Calculated properties

tungsten-containing Σ = 3 (111)[1-10] symmetrical tilt (coherent twin) boundary in face-centred cubic Rh, substituting for Rh, 3.2 solute atoms per nm² / r²SCAN / shortest W–Rh interatomic distance: 2.66 Å / tungsten solute charge by Bader partitioning: 1.16 e / Δδn (normal expansion, relative to clean GB): 0.03 Å